Simulation summary

Within ωB97M-V/SMD//B3LYP-D4, the aqueous oxidation of the Si-Si bond of SiH(OSiH3)(SiH3)-SiH3 (a cluster model of silicon's native oxide) by peracetic acid with HF (3 further explicit waters, etchant at 1 mol/L, its parts already together, multistep oxidation) (remark: this method missed its lab check) is found to have a Gibbs energy of activation at 25 °C taken as the largest increase from the reactants or any preceding minimum of 92.1 kJ mol⁻¹ and a base-10 logarithm of the per-bond Eyring rate in s⁻¹ at 25 °C and a pre-associated etchant concentration of 1 mol L⁻¹ of -3.3.